Simulation summary

crystal & symmetry & functional & result \\
\hline
stillwellite-type PrGeBO5 & P31 & r²SCAN & electrons per atom (filled shells, Pr 5d) 1.1; band centre from the valence band top (filled shells, Pr 5d) -2.70 eV; electrons per atom (filled shells, Ge 4s) 0.6; band centre from the valence band top (filled shells, Ge 4s) -7.18 eV; electrons per atom (filled shells, Ge 4p) 1.0; band centre from the valence band top (filled shells, Ge 4p) -4.04 eV \\
Nd2Co3Al9 & Cmcm & r²SCAN & electrons per atom (filled shells, Nd 5d) 2.7; band centre from the Fermi level (filled shells, Nd 5d) -2.26 eV; electrons per atom (filled shells, Co 3d) 8.0; band centre from the Fermi level (filled shells, Co 3d) -1.35 eV; electrons per atom (filled shells, Al 3p) 2.1; band centre from the Fermi level (filled shells, Al 3p) -3.15 eV \\
C₁₂H₁₁IO & P1̄, #2 & r2SCAN+rVV10 & electrons per atom (filled shells, I 5p) 4.9; band centre from the valence band top (filled shells, I 5p) -1.45 eV \\
Zr₃Mn₂Ga & P4/mmm, #123 & r²SCAN & electrons per atom (filled shells, Zr 4d) 3.3; band centre from the Fermi level (filled shells, Zr 4d) -1.64 eV; electrons per atom (filled shells, Mn 3d) 5.6; band centre from the Fermi level (filled shells, Mn 3d) -2.53 eV; electrons per atom (filled shells, Ga 4s) 1.1; band centre from the Fermi level (filled shells, Ga 4s) -6.75 eV \\